Computed values

- KTlBr4 (Pnna), (101) surface, ending in K over Br, from the bulk band edges: r2SCAN+rVV10 valence band maximum below the vacuum level 6.37 eV
- C4H3KN2O4 (C2/c, No. 15), (010) face, top layer O, then C, from the bulk band edges: r2SCAN+rVV10 valence band maximum below the vacuum level 6.28 eV
- MoW3Se8 (P-6m2, No. 187), (0001) face, top layer Se, then W, Se, Se, W, Se, Se and W, from the bulk band edges: HSE06 valence band maximum below the vacuum level 5.21 eV
- Cu2CdGeSe2S2 (C2), (101) surface, ending in CuS over CdGeSe2, from the bulk band edges: r2SCAN valence band maximum below the vacuum level 5.25 eV
- Ag2SrS2 (P-3m1, No. 164), (10-12) face, top layer S, then Ag, from the bulk band edges: HSE06 valence band maximum below the vacuum level 5.37 eV
- Cs3Au2Br11 (P21/c), (001) surface, ending in Br over Br and AuBr, from the bulk band edges: HSE06 valence band maximum below the vacuum level 7.14 eV
- BaO3 (Aea2, No. 41), (100) face, top layer O, then BaO, from the bulk band edges: HSE06 valence band maximum below the vacuum level 4.79 eV
- Ca2O5S (C2/m, No. 12), (100) face, top layer O, then 2 O, S, O, Ca and Ca, from the bulk band edges: r2SCAN valence band maximum below the vacuum level 7.24 eV
- C9H4MnN2O4 (P21/c), (10-3) surface, ending in O (out of C3ONH) over H (out of COH2), C (out of MnC2ON), CH (out of C2OH), CO (out of C2OH), MnCON (out of MnC2ON), COH (out of COH2), C3ONH, 2 C, C3NH (out of C3ONH) and COH2, from the bulk band edges: HSE06 valence band maximum below the vacuum level 6.92 eV
- natrotantite (Ta4Na2O11), (10-14) face, top layer O, then Na, from the bulk band edges: r2SCAN valence band maximum below the vacuum level 7.61 eV
- KDy(CO3)2 (C2/c), (11-1) surface, ending in O (out of CO2) over CO (out of CO2) and K, from the bulk band edges: r2SCAN (remark: 4f levels left out) valence band maximum below the vacuum level 6.80 eV
- CrBa5N5 (C2/m, No. 12), (001) face, top layer Ba, then N, from the bulk band edges: HSE06 valence band maximum below the vacuum level 2.65 eV